Crystal	Space group	Functional	Remark	Maximum zone-center phonon frequency (no LO-TO splitting) [cm-1]
Zr2NbRh2	Immm	PBEsol	without LO-TO splitting	244
Mn2NiSn3	Cmmm	PBEsol	without LO-TO splitting	270
PdGa6	P4/mmm	SevenNet-l3i5 (machine-learned potential)	doubtful: it relaxed to a cell whose proportions differ from the given one's by over 8%; without LO-TO splitting	164
PtPd2Au	P4/mmm	HSE06	without LO-TO splitting	202
Be2Pb5S5Se2	Cm	SevenNet-l3i5 (machine-learned potential)	without LO-TO splitting	653
TiNi7	P-6m2	PET-OMat-S (machine-learned potential)	without LO-TO splitting	287
Co4Ag3	I4/mmm	EAM (force field)	without LO-TO splitting	259
Mg5RhAg	P4/mmm	PET-OMAD-S (machine-learned potential)	without LO-TO splitting	300